- thermal (plasma-free) ALD of Ir on Ir(211), Ir(CH2CHCH2)(CO)3 + H2 chemistry, doses: 10 Pa for 2 s then 100 Pa for 10 s, with 5 s purges: a mean-field microkinetic model on optB88-vdW//rev-vdW-DF2 (worse than guessing on published processes) (remark: this model missed its lab check; every site acts as a step edge in the model; the precursor already loosens a ligand as it lands; the model has no sink for the precursor's carbon, so any that stays limits growth; unlimited, CVD-like growth from an endless supply of gas, with solid C favoured) net GPC (Ir, 100 °C) 97 atoms/nm², net GPC (Ir, 200 °C) 480 atoms/nm², net GPC (Ir, 300 °C) 96 atoms/nm², net GPC (Ir, 400 °C) 280 atoms/nm²